DFT results

InAs (space group F-43m), in shear on (001) along [100], other stresses relaxed by DFT-r2SCAN => lowest phonon frequency (over a small supercell's wavevectors without the translations, negative if imaginary, at 28% shear strain) 0.76 THz